DFT results

| Crystal | Case | Functional | Remark | Result |
|---|---|---|---|---|
| bare Ru(0001) | dicarbonyl(cyclopentadienyl)cobalt adsorbed on a full inhibitor layer of aniline (bound by aniline → C6H6N* + ½ H2; 1.9 per nm²), less one molecule per cell,, 1.57 nm² cell | transition-state theory on optB88-vdW//r²SCAN+rVV10 | not checked against measurements; with estimated vibrations | Arrhenius activation energy of molecular desorption (250 °C) 3.27 eV; log10 of the rate constant of molecular desorption in s⁻¹ (150 °C) -20.4; log10 of the rate constant of molecular desorption in s⁻¹ (250 °C) -12.9; log10 of the rate constant of molecular desorption in s⁻¹ (350 °C) -7.9 |
| a-SiO$_{2}$ (4.1 OH/nm²) | dimethylbis(methylcyclopentadienyl)hafnium adsorbed on a full inhibitor layer of acetic acid (bound by AcOH + OH* → C2H3O2* + H2O; 3.4 per nm²), less one molecule per cell,, 1.45 nm² cell | transition-state theory on HSE06-D3(BJ)//r²SCAN+rVV10 | not checked against measurements; one patch of a glass that a learned potential made; the slab has a lower form; with estimated vibrations | Arrhenius activation energy of molecular desorption (250 °C) 0.74 eV; log10 of the rate constant of molecular desorption in s⁻¹ (150 °C) 9.5; log10 of the rate constant of molecular desorption in s⁻¹ (250 °C) 11.3; log10 of the rate constant of molecular desorption in s⁻¹ (350 °C) 12.4 |
| bare W(110) slab | tetrakis(dimethylamido)hafnium adsorbed on a full inhibitor layer of HCOOH (bound by HCOOH → CHO2* + ½ H2; 7.4 per nm²), less one molecule per cell,, 1.48 nm² cell | transition-state theory on r²SCAN+rVV10 | not checked against measurements; a better pose may have been missed; with estimated vibrations | Arrhenius activation energy of molecular desorption (250 °C) 0.83 eV; log10 of the prefactor of molecular desorption in s⁻¹ (250 °C) 19.1; log10 of the rate constant of molecular desorption in s⁻¹ (150 °C) 9.1; log10 of the rate constant of molecular desorption in s⁻¹ (250 °C) 11.1; log10 of the rate constant of molecular desorption in s⁻¹ (350 °C) 12.3 |
| amorphous Si$_{3}$N$_{4}$ film surface with NH$_{2}$ and NH site densities of 4.3 and 4.3 nm⁻², respectively | bis(cyclopentadienyl)ruthenium adsorbed on a full inhibitor layer of acetylacetone (enol) (bound by Hacac + NH2* → C5H7O2* + NH3; 3.4 per nm²), less one molecule per cell,, 1.16 nm² cell | transition-state theory on ωB97M-V//r²SCAN+rVV10 | not checked against measurements; one patch of a glass that a learned potential made; the slab has a lower form; with estimated vibrations | Arrhenius activation energy of molecular desorption (250 °C) 0.69 eV; log10 of the rate constant of molecular desorption in s⁻¹ (150 °C) 8.0; log10 of the rate constant of molecular desorption in s⁻¹ (250 °C) 9.6; log10 of the rate constant of molecular desorption in s⁻¹ (350 °C) 10.7 |